DFT results

With DFT-PBEsol, we obtain for MgGeO2 [Pmn2_1] an electron effective mass m* of 0.64 m₀.
With DFT-PBE, we obtain for MgCdS2 [R3m] (biaxially strained by +2% in the (0001) plane) an electron effective mass m* of 0.19 m₀.
With revPBE+D3(BJ), we obtain for NaP2BiSe6 [P2_1] (biaxially strained by -0.5% in the (001) plane) an electron effective mass m* of 1.21 m₀.
Calculations on LuSc5Ta2O14 [C2] (biaxially strained by +2.4% in the (001) plane) with DFT-PBEsol yield an electron effective mass m* of 1.54 m₀.
With DFT-PBE, we obtain for magnesium silicon nitride [P3m1] an electron effective mass m* of 0.27 m₀.
Calculations on KSrCO3F [P-6m2] (same cell size and shape as KCaCO3F) with GLLB-SC (remark: doubtful) yield an electron effective mass m* of 2.07 m₀.
With r2SCAN+D4, we obtain for cubic perovskite KZnF3 [Pm-3m] an electron effective mass m* of 0.46 m₀.
With GLLB-SC, we obtain for PbZnS2 [R3m] an electron effective mass m* of 0.56 m₀.